Calculated properties

Cu₂Se₃Ti [C2/m, monoclinic], Cu-on-Ti antisite, at the chemical potential limit most favorable to the defect
functional: r²SCAN with HSE06 band edges
remark: further charges may be stable
formation energy for E_F in the middle of the band gap: 1.08 eV